DFT results

crystal & space group & system & method & remark & ΔE$_f$ [eV atom⁻¹] & observed \\
\hline
ScAlGeO & R-3m & - & MACE-MPA-0 (machine-learned potential) & doubtful: it relaxed to a cell whose proportions differ from the given one's by over 8% & -1.5 & - \\
rhombohedral HfBaO$_2$F$_2$ & R3m, rhombohedral & - & DFT-PBEsol & doubtful: it includes the strain energy of another functional's geometry & -3.5 & - \\
cubic BiPd$_2$Co$_3$As & Fd$\bar{3}$m, cubic & - & DFT-PBE & - & 0.1 & - \\
HfReS2Se2 & P3m1 & - & PBE+D3(BJ) & - & -0.8 & - \\
trigonal silver gallium selenide (AgGaSe$_2$) & P3m1, trigonal & - & MACE-MPA-0 (machine-learned potential) & - & -0.4 & AgGaSe2 (I-42d): formation enthalpy = -239.4 kJ/mol (298 K, EMF) \\
orthorhombic SnSi$_2$O$_6$ & C222, orthorhombic & - & DFT-r2SCAN & doubtful: it includes the strain energy of another functional's geometry & -2.5 & - \\
pyrochlore Lu2Zr2O7 & Fd-3m & - & DFT-PBEsol & - & -3.5 & - \\
orthorhombic HoDy2Ni & Pnma, orthorhombic & - & DFT-PBE & - & -0.3 & - \\
VMoSe2 & P-3m1 & - & DFT-PBEsol & doubtful: it includes the strain energy of another functional's geometry & -0.3 & - \\
monoclinic Ge$_8$SSe$_3$Te$_4$ & C2/m, monoclinic & - & optB88-vdW & - & -0.2 & - \\
orthorhombic SnTiPb$_2$O$_6$ & Amm2, orthorhombic & - & MACE-MPA-0 (machine-learned potential) & - & -2.0 & - \\
trigonal Mo$_2$WTaS$_8$ & P3m1, trigonal & - & DFT-PBE & doubtful: it includes the strain energy of another functional's geometry & -0.9 & - \\
TaNbRu2 & P4mm & - & r²SCAN+D3(BJ)-ATM & doubtful: it includes the strain energy of another functional's geometry & -0.3 & - \\
Tl2OsCl3Br3 & Fmm2 & - & DFT-r2SCAN & doubtful: it includes the strain energy of another functional's geometry & -0.8 & - \\
4H-silicon carbide & - & started as P63mc (form 1) & PET-OMat-S (machine-learned potential) & - & -0.3 & formation enthalpy = -66.6 kJ/mol, or -0.345 eV/atom (4H) \\
trigonal MgCuNi & P3m1, trigonal & - & DFT-r2SCAN & - & 0.2 & - \\
cubic zirconium diselenide (ZrSe$_2$) & Fm$\bar{3}$m, cubic & - & DFT (LDA) & doubtful: it includes the strain energy of another functional's geometry & -1.1 & - \\
bulk Janus 3R-MoSSe & - & - & DFT-PBE & doubtful: it includes the strain energy of another functional's geometry & -0.8 & - \\
Mn5SbCo2O12 & C2/m & - & PBE+U & - & -1.7 & - \\
orthorhombic WGeSi & Cmcm, orthorhombic & - & DFT (LDA) & - & -0.2 & - \\
BaPbHf2O6 & P4/mmm & - & WC & - & -3.2 & - \\
rhombohedral ordered Mg$_{0.5}$Cd$_{0.5}$S & R3m, rhombohedral & - & r²SCAN+rVV10 & - & -1.2 & - \\
monoclinic Sn$_2$Hf$_2$S$_5$Se$_3$ & Pm, monoclinic & - & DFT (LDA) & doubtful: it includes the strain energy of another functional's geometry & -0.9 & - \\
tetragonal AlInScN$_3$ & I4mm, tetragonal & - & DFT (LDA) & doubtful: it includes the strain energy of another functional's geometry & -1.4 & - \\